Simulation summary

Formula & Symmetry & Theory & Average first-shell bond length around the S site [Å] \\
\hline
Ba2Sb2S5 & P21/c & DFT-r2SCAN & 2.531 \\
monoclinic ZnWS$_{4}$ & C2/c & rVV10 & 2.407 \\
monoclinic La$_{4}$N$_{2}$S$_{3}$ & C2/c & DFT-HSE06 & 3.341 \\
monoclinic Bi$_{3}$SbO$_{2}$S$_{4}$ & Cm & DFT-r2SCAN & 3.031 \\